DFT results

According to r²SCAN+rVV10, the band of the antisymmetric deformation of CH3 bonded to C (mixed with the scissor of CH2 bonded to C and N; 13 modes per cell) at the reacting site after the step O-H* + Hf(NEt2)4 → O-Hf(NEt2)3* + HNEt2 on α-cristobalite SiO<sub>2</sub>(101) with a single-silanol density of 4.9 nm⁻² (1.6 nm² surface cell) (remark: such values missed their lab check in r2SCAN+rVV10; the product may have lower forms) has a harmonic wavenumber of the lowest mode in the band of 1468 cm^-1 and a harmonic wave number of the uppermost mode in the band of 1507 cm^-1.